Calculated properties

crystal; space group; case; measured; theory; remark; net spin moment [Bohr magnetons per atom]
spinel nickel orthogermanate; -; biaxially strained by -0.75% in the (001) plane; -; mBJ; -; 0.57
CuVI2H; P2/m, No. 10; -; -; DFT (LDA); -; 0.00
Co2SrAs2; I4/mmm, No. 139; [001], [110] shear strain component = +4.5%; -; DFT-PBE; -; 0.18
ZrErC4; Pmmm, No. 47; -; -; DFT-r2SCAN; -; 0.46
CoFe; P-6m2; -0.5% biaxial strain in the (0001) plane; unstrained CoFe (Pm-3m): saturation moment per atom = 2.5 μB (0 K); DFT-PBE; -; 2.05
TiVO4; Pc; +3% biaxial strain in the (010) plane, other dimensions held; -; DFT-PBEsol; -; 0.17
Co8MoTaTi2; P3m1, No. 156; -; -; DFT-PBE; -; 0.41
Fe5Co3PtNi; Amm2; -; -; DFT-PBEsol; -; 1.81
CoAu3; Pm-3m; -; -; DFT-r2SCAN; not the ground state; 0.51
InFeO2Cl2; -; two-dimensional (2D) nanosheet; -; DFT (LDA); -; 0.74
TaFeCaPbO6; F-43m, No. 216; at 6 GPa; -; LAK; -; 0.22
Ni3PtCo2Fe6; Pm, No. 6; +2.4% biaxial (001) strain at constant perpendicular cell length; -; DFT-PBE; -; 1.81
Mn5SbO12; C2/m, No. 12; +3.6% biaxial (001) strain at constant perpendicular cell length; -; LDA+U; -; 0.89
CrYSi2O7; Cmme, No. 67; -; -; PBE+U; -; 0.27
MnTh2N3; C2/m, No. 12; -; -; DFT-PBEsol; -; 0.00
Al2ScTiO6; R3, No. 146; -; -; HSEsol; -; 0.10